r2SCAN+rVV10 run on Ti2GaC (0001) (P63/mmc) covered by YSi2 (10-11) (P6/mmm) finished: ideal work of separation (W_sep) = 3.57 J m-2, shortest distance across the interface = 2.58 angstrom, work function difference (YSi2 minus Ti2GaC) = -0.74 eV
r2SCAN+rVV10 run on ZnGeO3 (0001) (R-3) covered by YSi (010) (Cmcm) (remark: this method failed a lab check: work of separation) finished: ideal work of separation (W_sep) = 2.03 J m-2
r2SCAN+rVV10 run on In(101) on B-ended ReB2(0001) (rhenium diboride structure) finished: separation work = 1.23 J m-2, work of adhesion (capped at twice the metal surface energy) = 1.03 J m-2, wetting angle θ = 0 °, interfacial distance = 2.43 angstrom
r2SCAN+rVV10 run on AlInAs2 (100) (P-4m2) [zincblende (110)] covered by NbTe4 (100) (P4/mcc) (remark: this method failed a lab check: work of separation) finished: ideal work of separation (W_sep) = 0.44 J m-2
r2SCAN+rVV10 run on Y2SiO5 (10-1) (C2/c) covered by SrGd2O4 (100) (Pnma) finished: ideal work of separation (W_sep) = 1.21 J m-2, shortest distance across the interface = 2.21 angstrom, interface dipole Δ = -0.60 eV
r2SCAN+rVV10 run on SrRuO3 (010) (Pnma) covered by BaTiO3 (100) (P4mm) (distorted by relaxation) (remark: carriers leaked into the film; an idealized interface; this method failed its lab check) finished: inverse interface capacitance 1/Ci (ions frozen) = 3.2 m²/F, clamped-ion EOT penalty = 1.1 angstrom
r2SCAN+rVV10 with HSE06 band edges run on TiN (001) on a β-gallia-type Al2O3 (100) substrate finished: electron barrier height = 1.43 eV
r2SCAN with HSE06 band edges run on YNi3–GaN (0001) interface (remark: this method failed its lab check) finished: electron barrier height = 1.52 eV, hole barrier height = 1.63 eV